Calculated properties

Zr3Ge2 (P4/mbm)
functional: DFT-r2SCAN
volume: 20 Å³/atom

RbAu4In6 (P-6m2)
functional: Ziman's formula (on r2SCAN's electron-phonon coupling, with PBEsol's spin-orbit correction)
rise of the phonon-limited resistivity with temperature at 300 K in r2SCAN, with any correction for spin-orbit coupling: 0.341 % per K

Zn3TeSe2 (Cc)
functional: strained cells' stresses (r2SCAN+rVV10)
longitudinal modulus, as AMSET was given it: 99 GPa

luzonite-type In0.25Ga0.75P (P-43m)
functional: DFT-r2SCAN
bulk modulus: 82 GPa

RhBO3 (R-3c)
functional: PBE0
calculated least direct gap: 4.07 eV
density: 6.03 g/cm³
energy above competing phases: -61 meV/atom

Bi2MgMnO6 (P21/c), (001) surface
functional: DFT-r2SCAN
remark: may be polar
surface energy: 1.1 J/m2

In5GeSb3Te (P1)
functional: r2SCAN+rVV10
lattice thermal conductivity along a at 300 K by the Boltzmann equation in r2SCAN: 5.62 W/(m K)
lattice thermal conductivity along b at 300 K by the Boltzmann equation in r2SCAN: 5.95 W/(m K)
lattice thermal conductivity along c at 300 K by the Boltzmann equation in r2SCAN: 5.73 W/(m K)
free path beyond which half of the heat is carried at 300 K by the Boltzmann equation in r2SCAN: 179.1 nm
mean lattice thermal conductivity with one isotope of each element at 300 K by the Boltzmann equation in r2SCAN: 5.81 W/(m K)
share of the heat-carrying phonons' scattering that is by four-phonon collisions at 300 K by the Boltzmann equation in r2SCAN: 17.2 %

GdPdBi (F-43m)
functional: DFT-r2SCAN
magnetic moment: 0.0 μB/atom

LaRu2C2 (Fddd)
functional: DFT-r2SCAN
volume: 14 Å³/atom

Ge3P4 (P-43m)
functional: DFT-HSE06
lattice thermal conductivity in its best direction at 300 K by the Boltzmann equation in HSE06: 24.71 W/(m K)

Sr3CaO4 (Pm-3m)
functional: DFT-r2SCAN
magnetic moment: 0.0 μB/atom

Ca4MnO5 (C2/m), temperature: 300
functional: DFT-HSE06
share of the heat-carrying phonons' scattering that is by four-phonon collisions at 300 K by the Boltzmann equation in HSE06: 19.1 %
free path beyond which half of the heat is carried at 300 K by the Boltzmann equation in HSE06: 14.5 nm

(011) Na3GeTe3 surface (P21/c)
functional: DFT-r2SCAN
surface energy: 0.2 J/m2

InZr4N3 (P63/mmc)
functional: isotropic Eliashberg theory in r2SCAN
superconducting temperature by isotropic Eliashberg theory: 0.2 K

Sc2BiTe (R-3m)
functional: r2SCAN+rVV10
density: 6.81 g/cm³
energy above competing phases: 41 meV/atom
cohesive energy: 4.46 eV/atom
states at Fermi level: 0.54 per eV per atom

stannite Cu2HgGeTe4, temperature: 900, bands: hse06
functional: Boltzmann transport with scattering in proportion to the density of states (r2SCAN's bands fitted to HSE06's, with spin-orbit coupling)
Seebeck coefficient without doping at 900 K, with scattering in proportion to the density of states: -169 μV/K

Zr2BSb (P63/mmc)
functional: DFT-r2SCAN
formation energy: -0.8 eV/atom

Cu2MgSiTe4 (I-4)
functional: r2SCAN+rVV10
magnetic moment: 0.0 μB/atom

CuBe2GaSe4 (I-42m)
functional: DFT-r2SCAN
lattice thermal conductivity along a at 300 K by the Boltzmann equation in r2SCAN: 17.82 W/(m K)
lattice thermal conductivity along b at 300 K by the Boltzmann equation in r2SCAN: 17.82 W/(m K)
lattice thermal conductivity along c at 300 K by the Boltzmann equation in r2SCAN: 15.25 W/(m K)
free path beyond which half of the heat is carried at 300 K by the Boltzmann equation in r2SCAN: 177.7 nm
mean lattice thermal conductivity with one isotope of each element at 300 K by the Boltzmann equation in r2SCAN: 17.69 W/(m K)
share of the heat-carrying phonons' scattering that is by four-phonon collisions at 300 K by the Boltzmann equation in r2SCAN: 9.3 %

AgCd2AlS4 (Pmn21), temperature: 300
functional: derived from AMSET without the carriers' screening of phonons (r2SCAN's bands fitted to HSE06's, with spin-orbit coupling), and from the phonons' Boltzmann equation (r2SCAN)
peak figure of merit with electrons at 600 K for the lattice scaled from 300 K: 0.202

A15 Ti3Hg (Pm-3n), (211) surface
functional: DFT-r2SCAN
surface energy: 1.9 J/m2

Y4ZnS2 (Cmcm)
functional: DFT-r2SCAN
shear modulus: 37 GPa
Young's modulus: 96 GPa

Mg2Ge3O8 (C2/m)
functional: r2SCANh
static dielectric constant: 9

Ba2In3Bi4 (Cmce)
functional: r2SCAN+rVV10
highest vibration at Γ, without the longitudinal shift: 139 cm⁻¹
lowest optical vibration: 19 cm⁻¹
frequency of Ba in step with its own copies: 69.4 cm⁻¹